With LAK with a full core hole on r²SCAN geometries, we obtain for an O atom (neighbours Zn at 1.97 Å (which has 4 O), In at 2.07 Å (5 O), Zn at 2.10 Å (5 O), Zn at 2.41 Å (4 O); 2.37 Å from the defect) at an O vacancy (charge +2; the missing O was bonded to 2 In and 2 Zn; nearest metals Zn at 2.3 Å, Zn at 2.3 Å, In at 2.7 Å, In at 3.0 Å and Zn at 3.0 Å) in a-InZnO (In:Zn = 1:2) (broadened by 1 eV, energy scale aligned to the experimental peak of ZnO) (remark: not checked against measurements; a learned potential made the glass) a peak cross-section of the O K-edge absorption (1st of 4 peaks) of 1.11 Mb, a peak cross-section of the O K-edge absorption (2nd of 4 peaks) of 0.56 Mb, a peak cross-section of the O K-edge absorption (3rd of 4 peaks) of 0.57 Mb and a peak cross-section of the O K-edge absorption (4th of 4 peaks) of 0.37 Mb.

Calculations on an O atom (neighbours Zn at 1.97 Å (which has 4 O), Zn at 2.02 Å (4 O), In at 2.15 Å (5 O), In at 2.32 Å (5 O)) in a-InZnO (In:Zn = 1:1) (pristine structure from quench run 5, 1 eV line broadening, absolute energy scale set by the measured peak of ZnO) with r²SCAN with half a core hole (remark: not checked against measurements; a learned potential made the glass) yield a peak cross-section of the O K-edge absorption (1st of 4 peaks) of 0.97 Mb, a peak cross-section of the O K-edge absorption (2nd of 4 peaks) of 0.97 Mb, a peak cross-section of the O K-edge absorption (3rd of 4 peaks) of 1.11 Mb and a peak cross-section of the O K-edge absorption (4th of 4 peaks) of 0.65 Mb.

Calculations on an O atom (neighbours Zn at 1.89 Å (which has 4 O), In at 2.06 Å (5 O), In at 2.10 Å (5 O)) in low-density amorphous InGaZnO4 (4.75 g/cm³) (pristine structure from quench run 5, 1 eV line broadening, absolute energy scale set by the measured peak of ZnO) with r²SCAN with a full core hole (remark: not checked against measurements; a learned potential made the glass) yield a peak cross-section of the O K-edge absorption (1st of 4 peaks) of 0.90 Mb, a peak cross-section of the O K-edge absorption (2nd of 4 peaks) of 0.78 Mb, a peak cross-section of the O K-edge absorption (3rd of 4 peaks) of 0.69 Mb and a peak cross-section of the O K-edge absorption (4th of 4 peaks) of 0.40 Mb.

Calculations on an O atom (neighbours Zn at 1.89 Å (which has 4 O), Zn at 1.94 Å (4 O), Zn at 1.95 Å (4 O)) in In-Ga-Zn oxide (amorphous, 1:1:4 metal atomic ratio) (pristine structure from quench run 6, 1 eV line broadening, absolute energy scale set by the measured peak of ZnO) with LAK with a full core hole on r²SCAN geometries (remark: not checked against measurements; a learned potential made the glass) yield a peak cross-section of the O K-edge absorption (1st of 4 peaks) of 1.03 Mb, a peak cross-section of the O K-edge absorption (2nd of 4 peaks) of 0.75 Mb, a peak cross-section of the O K-edge absorption (3rd of 4 peaks) of 0.49 Mb and a peak cross-section of the O K-edge absorption (4th of 4 peaks) of 0.45 Mb.

Calculations on an O atom (neighbours Ga at 1.84 Å (which has 5 O), Ga at 1.93 Å (6 O), Zn at 2.05 Å (4 O), Zn at 2.11 Å (4 O)) in amorphous Ga-Zn oxide (Ga:Zn = 1:2) (defect-free, quenched sample 5, 1 eV broadening, energy scale calibrated to ZnO's measured peak) with r²SCAN with half a core hole (remark: not checked against measurements; a learned potential made the glass) yield a peak cross-section of the O K-edge absorption (1st of 4 peaks) of 1.30 Mb, a peak cross-section of the O K-edge absorption (2nd of 4 peaks) of 0.73 Mb, a peak cross-section of the O K-edge absorption (3rd of 4 peaks) of 0.77 Mb and a peak cross-section of the O K-edge absorption (4th of 4 peaks) of 0.67 Mb.

With LAK with a full core hole on r²SCAN geometries, we obtain for an O atom (neighbours Ga at 1.93 Å (which has 4 O), Zn at 1.97 Å (4 O), In at 2.24 Å (5 O), In at 2.25 Å (4 O); 2.79 Å from the defect) at an O vacancy (charge 0; the missing O was bonded to 1 In and 2 Ga; nearest metals In at 1.1 Å, Ga at 1.5 Å, Ga at 3.2 Å, Ga at 3.3 Å and Ga at 3.4 Å) in amorphous In-Ga-Zn oxide (In:Ga:Zn = 1:4:1) (1 eV broadening, energy scale calibrated to ZnO's measured peak) (remark: not checked against measurements; a learned potential made the glass; includes a lasting rearrangement of the glass) a peak cross-section of the O K-edge absorption (1st of 4 peaks) of 0.91 Mb, a peak cross-section of the O K-edge absorption (2nd of 4 peaks) of 0.76 Mb, a peak cross-section of the O K-edge absorption (3rd of 4 peaks) of 0.99 Mb and a peak cross-section of the O K-edge absorption (4th of 4 peaks) of 0.51 Mb.

With LAK with a full core hole on r²SCAN geometries, we obtain for an O atom (of a hydroxyl; neighbours In at 2.14 Å (which has 5 O), In at 2.27 Å (6 O), In at 2.42 Å (6 O); H at 1.015 Å; 1.02 Å from the defect) at interstitial H (charge +1; as a hydroxyl; nearest metals In at 2.5 Å, In at 2.6 Å, In at 2.7 Å, In at 2.8 Å and In at 2.9 Å) in amorphous In2O3 (broadened by 1 eV, energy scale aligned to the experimental peak of ZnO) (remark: not checked against measurements; a learned potential made the glass) a peak cross-section of the O K-edge absorption (1st of 2 peaks) of 0.97 Mb and a peak cross-section of the O K-edge absorption (2nd of 2 peaks) of 1.61 Mb.

With r²SCAN with a full core hole, we obtain for an O atom (neighbours In at 2.09 Å (which has 5 O), In at 2.14 Å (6 O), In at 2.20 Å (6 O), In at 2.31 Å (6 O)) in a-InGaO (In:Ga = 3:1) (pristine structure from quench run 8, 1 eV line broadening, absolute energy scale set by the measured peak of ZnO) (remark: not checked against measurements; a learned potential made the glass) a peak cross-section of the O K-edge absorption (1st of 2 peaks) of 1.17 Mb and a peak cross-section of the O K-edge absorption (2nd of 2 peaks) of 0.91 Mb.

Calculations on an O atom (neighbours Zn at 1.94 Å (which has 4 O), Zn at 2.02 Å (4 O), In at 2.11 Å (5 O), In at 2.31 Å (5 O); 2.4 Å from the defect) at an O vacancy (charge +2; the missing O was bonded to 2 In and 2 Zn; nearest metals Zn at 2.3 Å, Zn at 2.4 Å, In at 2.4 Å, In at 2.7 Å and Zn at 2.9 Å) in amorphous In-Zn oxide (In:Zn = 1:5) (1 eV broadening, energy scale calibrated to ZnO's measured peak) with r²SCAN with a full core hole (remark: not checked against measurements; a learned potential made the glass) yield a peak cross-section of the O K-edge absorption (1st of 3 peaks) of 1.20 Mb, a peak cross-section of the O K-edge absorption (2nd of 3 peaks) of 0.56 Mb and a peak cross-section of the O K-edge absorption (3rd of 3 peaks) of 0.45 Mb.

Calculations on an O atom (neighbours Ga at 1.90 Å (which has 5 O), Ga at 1.98 Å (4 O), In at 2.11 Å (5 O), Zn at 2.20 Å (5 O); 2.47 Å from the defect) at an O vacancy (charge 0; the missing O was bonded to 2 In and 2 Ga; nearest metals Ga at 1.6 Å, In at 1.8 Å, In at 2.5 Å, Ga at 2.8 Å and Zn at 2.9 Å) in In-Ga-Zn oxide (amorphous, 2:3:1 metal atomic ratio) (broadened by 1 eV, energy scale aligned to the experimental peak of ZnO) with r²SCAN with a full core hole (remark: not checked against measurements; a learned potential made the glass) yield a peak cross-section of the O K-edge absorption (1st of 4 peaks) of 1.19 Mb, a peak cross-section of the O K-edge absorption (2nd of 4 peaks) of 0.78 Mb, a peak cross-section of the O K-edge absorption (3rd of 4 peaks) of 0.80 Mb and a peak cross-section of the O K-edge absorption (4th of 4 peaks) of 0.32 Mb.

With r²SCAN with half a core hole, we obtain for an O atom (neighbours Ga at 1.87 Å (which has 4 O), Zn at 1.89 Å (3 O), Zn at 1.99 Å (4 O), Zn at 2.37 Å (4 O); 2.66 Å from the defect) at an O vacancy (charge +2; the missing O was bonded to 1 Ga and 2 Zn; nearest metals Zn at 2.2 Å, Zn at 2.3 Å, Ga at 2.7 Å, Ga at 3.1 Å and Zn at 3.3 Å) in amorphous Ga-Zn oxide (Ga:Zn = 1:5) (1 eV broadening, energy scale calibrated to ZnO's measured peak) (remark: not checked against measurements; a learned potential made the glass; includes a lasting rearrangement of the glass) a peak cross-section of the O K-edge absorption (1st of 3 peaks) of 1.08 Mb, a peak cross-section of the O K-edge absorption (2nd of 3 peaks) of 0.98 Mb and a peak cross-section of the O K-edge absorption (3rd of 3 peaks) of 0.61 Mb.

With LAK with a full core hole on r²SCAN geometries, we obtain for an O atom (neighbours Ga at 1.82 Å (which has 4 O), Zn at 1.93 Å (5 O), In at 2.21 Å (6 O)) in In-Ga-Zn oxide (amorphous, 1:1:2 metal atomic ratio) (pristine structure from quench run 6, 1 eV line broadening, absolute energy scale set by the measured peak of ZnO) (remark: not checked against measurements; a learned potential made the glass) a peak cross-section of the O K-edge absorption (1st of 2 peaks) of 0.99 Mb and a peak cross-section of the O K-edge absorption (2nd of 2 peaks) of 0.88 Mb.

Calculations on an O atom (neighbours Ga at 1.82 Å (which has 4 O), Ga at 1.91 Å (4 O), Ga at 2.00 Å (5 O)) in amorphous Ga2O3 (pristine structure from quench run 5, 1 eV line broadening, absolute energy scale set by the measured peak of ZnO) with LAK with a full core hole on r²SCAN geometries (remark: not checked against measurements; a learned potential made the glass) yield a peak cross-section of the O K-edge absorption (1st of 3 peaks) of 1.13 Mb, a peak cross-section of the O K-edge absorption (2nd of 3 peaks) of 0.92 Mb and a peak cross-section of the O K-edge absorption (3rd of 3 peaks) of 0.57 Mb.

With LAK with a full core hole on r²SCAN geometries, we obtain for an O atom (neighbours Ga at 1.85 Å (which has 4 O), Ga at 1.96 Å (4 O), Zn at 2.01 Å (4 O), Ga at 2.25 Å (5 O); 3.12 Å from the defect) at an O vacancy (charge +2; the missing O was bonded to 1 Ga and 2 Zn; nearest metals Ga at 2.3 Å, Zn at 2.9 Å, Ga at 2.9 Å, Zn at 2.9 Å and Ga at 3.3 Å) in amorphous Ga-Zn oxide (Ga:Zn = 5:1) (1 eV broadening, energy scale calibrated to ZnO's measured peak) (remark: not checked against measurements; a learned potential made the glass) a peak cross-section of the O K-edge absorption (1st of 4 peaks) of 1.36 Mb, a peak cross-section of the O K-edge absorption (2nd of 4 peaks) of 0.66 Mb, a peak cross-section of the O K-edge absorption (3rd of 4 peaks) of 0.59 Mb and a peak cross-section of the O K-edge absorption (4th of 4 peaks) of 0.54 Mb.

Calculations on an O atom (neighbours Zn at 1.94 Å (which has 4 O), Ga at 1.99 Å (5 O), Zn at 2.16 Å (5 O), In at 2.27 Å (6 O)) in In-Ga-Zn oxide (amorphous, 2:1:3 metal atomic ratio) (pristine structure from quench run 6, 1 eV line broadening, absolute energy scale set by the measured peak of ZnO) with r²SCAN with a full core hole (remark: not checked against measurements; a learned potential made the glass) yield a peak cross-section of the O K-edge absorption (1st of 2 peaks) of 1.04 Mb and a peak cross-section of the O K-edge absorption (2nd of 2 peaks) of 0.89 Mb.

Calculations on an O atom (neighbours In at 2.08 Å (which has 5 O), In at 2.10 Å (6 O), In at 2.24 Å (6 O); 2.49 Å from the defect) at an O vacancy (charge 0; the missing O was bonded to 4 In; nearest metals In at 1.9 Å, In at 2.1 Å, In at 2.2 Å, In at 2.6 Å and In at 3.6 Å) in a-InGaO (In:Ga = 2:1) (broadened by 1 eV, energy scale aligned to the experimental peak of ZnO) with r²SCAN with a full core hole (remark: not checked against measurements; a learned potential made the glass; it may ionize in a larger cell) yield a peak cross-section of the O K-edge absorption (1st of 3 peaks) of 1.21 Mb, a peak cross-section of the O K-edge absorption (2nd of 3 peaks) of 0.60 Mb and a peak cross-section of the O K-edge absorption (3rd of 3 peaks) of 0.59 Mb.